Simulation summary

TlNa [No. 63]; r2SCAN; absorption of a small sphere in water (400 to 700 nm) 24 μm²/μm³; absorption of a small sphere in water (700 to 1350 nm) 4.1 μm²/μm³
La3BiO2 [I4/mmm]; r2SCAN; absorption of a small sphere in water (400 to 700 nm) 9.5 μm²/μm³; absorption of a small sphere in water (700 to 1350 nm) 17 μm²/μm³
Ni5MgSc4 [No. 123]; r2SCAN; absorption of a small sphere in water (400 to 700 nm) 21 μm²/μm³; absorption of a small sphere in water (700 to 1350 nm) 7.6 μm²/μm³
Ca2SnSb4 [P-4m2]; r²SCAN+rVV10; absorption of a small sphere in water (400 to 700 nm) 15 μm²/μm³; absorption of a small sphere in water (700 to 1350 nm) 7.4 μm²/μm³